First-principles data

r2SCAN on r2SCAN+rVV10 geometries gives an isolated slab with 8 metal-atom layers built from bulk ferroelectric Pca21 ZrO2 in the (011) orientation (polar axis c, with 1 H2O taken up on each face and 1 × (H⁺ taken off on the positive face and H⁺ added on the negative face) per 38 Å² cell) (remark: not checked against measurements; the bare film is only metastable) an energy change from the bare film (per cell, taking up H2O, negative if favorable) of -4.187 eV. PBEsol on r2SCAN+rVV10 geometries gives a free-standing (010) film of 6 cation layers cut from polar orthorhombic (Pca21) HfO2 (polar axis c, with 2 HF taken up on each face per 26 Å² cell) (remark: not checked against measurements; the bare film is only metastable) an energy change from the bare film (per HF taken up, negative if favorable) of -2.288 eV. one-shot HSE06 on r2SCAN+rVV10 orbitals and geometries predicts that an isolated slab with 4 metal-atom layers built from bulk ferroelectric Pca21 Hf0.5Zr0.5O2 in the (001) orientation (polar axis c, Hf and Zr in alternate planes, 1×2 cell, with 1 × (O²⁻ added on the positive face and O²⁻ taken off on the negative face) per 53 Å² cell) (remark: not checked against measurements; it may have no barrier to the lower form; rough, as the bare film leaves this phase; only metastable) has an energy change from the bare film (per pair of charges put on the faces, negative if favorable) of 2.862 eV.